DFT results

## β-Si3N4 (P63/m), Al on Si's site next to a vacancy of N, charge +1, spin 1/2, on the N site with 3 Si at a mean 1.73 Å, about Cs symmetry, nucleus: N with 3 Si at 1.69 to 1.76 Å, 1.69 Å from the atom with the most spin, mean of 2 alike, the lower in isotropic coupling's size of 2 such
DFT-HSE06 results
remark: this charge is never the stable one
a$_{iso}$(¹⁴N): 5.46 MHz
dipolar hyperfine coupling T of ¹⁴N (A∥ = A$_{iso}$ + 2T): 1.45 MHz
quadrupolar coupling constant C$_Q$ for nitrogen-14: -2.28 MHz
EFG asymmetry parameter η: 0.25
integrated spin magnetization in the atom's Voronoi volume: 0.026 electrons
PAW-sphere s spin population of the atom: 0.002 electrons

## wurtzite GaN (P63mc), B on Ga's site next to interstitial N, charge +1, spin 1, about Cs symmetry, nucleus: N with 4 Ga at 1.89 to 1.94 Å, 2.77 Å from the atom with the most spin
DFT-HSE06 results
a$_{iso}$(¹⁴N): 4.40 MHz
dipolar hyperfine coupling T of ¹⁴N (A∥ = A$_{iso}$ + 2T): 1.16 MHz
quadrupolar coupling constant C$_Q$ for nitrogen-14: 0.48 MHz
EFG asymmetry parameter η: 0.00
integrated spin magnetization in the atom's Voronoi volume: 0.042 electrons
PAW-sphere s spin population of the atom: 0.003 electrons